r2SCAN+rVV10 predicts that cubic VN (100) grown on cubic SnTe (100) (remark: this method failed a lab check: work of separation) has an ideal work of separation of 0.651 J m-2.